Calculated properties

The O atom (of those within 4 Å) whose 1s level changes most at an O vacancy holding two H (charge 0) in amorphous indium gallium zinc oxide with an atomic ratio of In:Ga:Zn = 3:1:1 was studied in LAK on r2SCAN geometries (remark: such values missed their lab check; a learned potential made the glass; some sites aren't minima in HSE06; some sites include a lasting rearrangement of the glass), where its size of the quadrupole coupling C_Q of ¹⁷O (mean over 8 sites) equals 3.45 MHz, its size of the quadrupole coupling C_Q of ¹⁷O (lowest of 8 sites) equals 2.19 MHz, its size of the quadrupole coupling C_Q of ¹⁷O (highest of 8 sites) equals 5.36 MHz and its scatter (1σ) of the size of the quadrupole coupling C_Q of ¹⁷O (over 8 sites) equals 1.13 MHz.
Within LAK on r2SCAN geometries, the O atom (of those within 4 Å) whose 1s level changes most at an O vacancy holding one H (charge +1) in non-crystalline InGaZnO$_4$ formed by cooling at 3 kelvin per picosecond (remark: such values missed their lab check; a learned potential made the glass; some sites include a lasting rearrangement of the glass) is found to have a size of the quadrupole coupling C_Q of ¹⁷O (mean over the 3 sites where it's bonded to 1 In, 1 Ga and 1 Zn) of 3.83 MHz.